Simulation summary

When MgRh3B2 (space group P6/mmm) is calculated with r2SCAN meta-GGA, the shortest Rh–B distance is 2.14 Å and the nearest-neighbour spacing d(Mg–Mg) is 2.87 Å.

When CaPbMn2F8 (space group Cmmm) is calculated with r²SCAN+U, the shortest Mn–F distance is 2.08 Å, the shortest Ca–F distance is 2.24 Å and the shortest Pb–F distance is 2.41 Å.

When La2NiGa7 (space group I41md) is calculated with r2SCAN meta-GGA, the shortest Ni–Ga distance is 2.34 Å, the nearest-neighbour spacing d(Ga–Ga) is 2.51 Å and the shortest La–Ga distance is 3.20 Å.

We ran r²SCAN+U on SrCoF4 (space group P21) and found that its shortest Co–F distance is 2.01 Å and its shortest Sr–F distance is 2.45 Å.

When Rh5Zn6 (space group Immm) is calculated with r2SCAN meta-GGA, the shortest Rh–Zn distance is 2.53 Å.

When EuB2S4 (space group P21/c) is calculated with r2SCAN meta-GGA, the shortest B–S distance is 1.88 Å and the shortest Eu–S distance is 2.93 Å.

We ran r²SCAN+U on BaMo(BO3)2 (space group P-1) and found that its shortest B–O distance is 1.36 Å, its shortest Mo–O distance is 1.99 Å and its shortest Ba–O distance is 2.74 Å.

When Ti13Bi3 (space group Amm2) is calculated with r2SCAN meta-GGA, the nearest-neighbour spacing d(Ti–Ti) is 2.74 Å and the shortest Ti–Bi distance is 2.84 Å.

When Yb3GeO (space group Pnma) is calculated with r2SCAN meta-GGA, the shortest Yb–O distance is 2.36 Å and the shortest Yb–Ge distance is 2.95 Å.

We ran r2SCAN meta-GGA on La6Rh2In (space group C2/m) and found that its shortest La–Rh distance is 2.54 Å and its shortest La–In distance is 3.43 Å.

When Ti4InC (space group Cmcm) is calculated with r2SCAN meta-GGA, the shortest Ti–C distance is 2.08 Å and the shortest Ti–In distance is 2.97 Å.

We ran r²SCAN+U+rVV10 on TlCuBr5 (space group C2/c) and found that its shortest Cu–Br distance is 2.34 Å and its shortest Tl–Br distance is 2.57 Å.

We ran r2SCAN meta-GGA on YMg2Ru (space group Cmcm) and found that its shortest Mg–Ru distance is 2.74 Å and its shortest Y–Ru distance is 2.88 Å.

When Ac3CuAl2O9 (space group P-3m1) is calculated with r2SCAN meta-GGA, the shortest Al–O distance is 1.91 Å, the shortest Cu–O distance is 1.99 Å and the shortest Ac–O distance is 2.72 Å.

We ran r²SCAN+rVV10 on Tl4CeBi3S8 (space group R-3m) and found that its shortest Bi–S distance is 2.84 Å, its shortest Ce–S distance is 2.84 Å and its shortest Tl–S distance is 3.19 Å.

When MoRh5Pt2 (space group Pbam) is calculated with r2SCAN meta-GGA, the shortest Mo–Rh distance is 2.65 Å and the shortest Rh–Pt distance is 2.68 Å.

When V2MoZn (space group Cmmm) is calculated with r2SCAN meta-GGA, the nearest-neighbour spacing d(Mo–Mo) is 2.60 Å, the nearest-neighbour spacing d(V–V) is 2.60 Å and the nearest-neighbour spacing d(Zn–Zn) is 2.60 Å.

We ran r2SCAN meta-GGA on NbVC (space group P3m1) and found that its shortest V–C distance is 2.04 Å and its shortest Nb–C distance is 2.19 Å.

When Ca6Ag3Ge5 (space group Cm) is calculated with r2SCAN meta-GGA, the nearest-neighbour spacing d(Ge–Ge) is 2.55 Å, the shortest Ag–Ge distance is 2.62 Å, the shortest Ca–Ag distance is 3.09 Å and the shortest Ca–Ge distance is 3.09 Å.

We ran r2SCAN meta-GGA on LaRhIn2 (space group Cmcm) and found that its shortest La–Rh distance is 2.66 Å and its shortest Rh–In distance is 2.83 Å.

When NiB2O4 (space group I-42d) is calculated with r²SCAN+U, the shortest B–O distance is 1.45 Å and the shortest Ni–O distance is 1.94 Å.

When Sr4RhAu (space group P4/mmm) is calculated with r2SCAN meta-GGA, the shortest Sr–Rh distance is 3.17 Å and the shortest Sr–Au distance is 3.27 Å.

We ran r²SCAN+rVV10 on C14H13N3O3S (space group P21) and found that its shortest H–N distance is 1.01 Å, its shortest C–H distance is 1.08 Å, its shortest C–O distance is 1.25 Å, its shortest C–N distance is 1.31 Å, its nearest-neighbour spacing d(C–C) is 1.38 Å and its shortest O–S distance is 1.44 Å.

When NaBaScF6 (space group P-31c) is calculated with r2SCAN meta-GGA, the shortest Sc–F distance is 2.02 Å, the shortest Na–F distance is 2.27 Å and the shortest Ba–F distance is 2.62 Å.